When an In atom (with a share of the trapped electrons; neighbours O at 2.14, 2.21, 2.22 and 2.32 Å; nearest metal In at 2.85 Å; 2.85 Å from the defect) at interstitial H (charge -1; as a hydroxyl; nearest metals Zn at 2.5 Å, In at 2.6 Å, In at 2.9 Å, In at 2.9 Å and In at 3.0 Å) in a-In-Zn-O (cation ratio In:Zn = 5:1) is calculated with r²SCAN ΔSCF (remark: not checked against measurements; a learned potential made the glass; it may ionize in a larger cell; metals trap two of the electrons, and in HSE06 such forms are almost never as stable as charge +1; without the cell's charged background, about 0.2 eV higher per unit of positive charge), the In 3d chemical shift in binding energy, referenced to the average of all In sites in the defect-free film is -0.25 eV.

When an In atom (neighbours O at 2.07, 2.14, 2.14, 2.17 and 2.26 Å; nearest metal In at 3.25 Å; 2.89 Å from the defect) at interstitial H (charge +1; as a hydroxyl; nearest metals Ga at 2.7 Å, In at 2.7 Å, In at 2.8 Å, In at 2.9 Å and In at 3.0 Å) in amorphous In-Ga-Zn-O (In:Ga:Zn = 4:1:1) is calculated with HSE06 ΔSCF on r²SCAN geometries (remark: not checked against measurements; a learned potential made the glass; includes a lasting rearrangement of the glass; without the cell's charged background, about 0.2 eV higher per unit of positive charge), the In 3d chemical shift in binding energy, referenced to the average of all In sites in the defect-free film is 0.67 eV.

We ran HSE06 ΔSCF on r²SCAN geometries on the nearest metal to an H on metal at an O vacancy holding two H (charge 0) in amorphous In-Ga-Zn oxide (In:Ga:Zn = 2:1:1) (remark: not checked against measurements; a learned potential made the glass; some sites include a lasting rearrangement of the glass) and found that its In 3d BE shift vs. the defect-free film's In mean (highest of 8 sites occupied by In) is 0.68 eV, its site-to-site variation (1σ) in the In 3d core-level shift across the 8 sites where the atom in question is In is 0.23 eV, its relative In 3d binding energy (In mean in the defect-free film set to zero), mean across the 5 sites with 4 O + 1 H coordination is 0.29 eV and its relative In 3d binding energy (In mean in the defect-free film set to zero), mean across the 3 sites with 5 O + 1 H coordination is 0.09 eV.

When an In atom (with a share of the trapped electrons; neighbours O at 2.16, 2.23, 2.27, 2.28 and 2.36 Å; nearest metal In at 3.05 Å; 1.74 Å from the defect) at an O vacancy with one H 2.0 Å away (charge -1; as H on metal; the missing O was bonded to 3 In; the metals nearest to the vacant site are In at 1.7 Å, In at 1.7 Å, In at 2.2 Å, Ga at 3.6 Å and Ga at 3.6 Å) in amorphous In-Ga-Zn-O (In:Ga:Zn = 3:1:2) is calculated with HSE06 ΔSCF on r²SCAN geometries (remark: not checked against measurements; a learned potential made the glass; metals trap two of the electrons, and in HSE06 such forms are almost never as stable as charge +1; without the cell's charged background, about 0.2 eV higher per unit of positive charge), the In 3d chemical shift in binding energy, referenced to the average of all In sites in the defect-free film is -0.12 eV.